{"compound": "Hf3Ti6CN2", "space_group": "C2/m, #12", "method": "DFT (r2SCAN)", "average distance between Hf and its 2 nearest neighbours [angstrom]": 2.305}